crystal; symmetry; system; functional; remark; result
amorphous In-Ga-Zn-O (In:Ga:Zn = 1:3:6); -; "O atom (bonded to 2 Ga and 2 Zn; 1.78 Å from the defect) at an O vacancy holding one H (charge -1; as H on metal; the missing O was bonded to 2 Ga and 2 Zn; nearest metals Ga at 1.3 Å, Zn at 1.8 Å, Zn at 2.0 Å, Zn at 3.1 Å and Ga at 3.6 Å)"; HSE06 on r2SCAN geometries; "such values missed their lab check; a learned potential made the glass; metals trap two of the electrons, and in HSE06 such forms are almost never as stable as charge +1; includes a lasting rearrangement of the glass"; quadrupole coupling C_Q of ¹⁷O 2.78 MHz
gaseous GeMeCl3; -; name: trichloro(methyl)germane; PBE0-D3(BJ)//ωB97X-D3(BJ); not checked against measurements; "vertical ionization energy 11.08 eV; adiabatic ionization energy 10.56 eV; adiabatic electron affinity 1.28 eV; anion vertical detachment energy 3.08 eV"
ScSi; #63; (100) face, axes: 4.0 × 9.9 × 3.7 Å; r2SCAN+rVV10//rev-vdW-DF2; not checked against measurements; work function 3.83 eV
Ru/Ir(100) (single adatom); -; -; transition-state theory on PBEsol with r2SCAN+rVV10's prefactor; the same calculation in r2SCAN+rVV10 missed its lab check on barriers; "rate per path of hopping in the easiest direction (25 °C) 6.2e-08 s⁻¹; rate per path of hopping in the easiest direction (100 °C) 0.00056 s⁻¹; rate per path of hopping in the easiest direction (250 °C) 18 s⁻¹; rate per path of hopping in the easiest direction (400 °C) 5700 s⁻¹"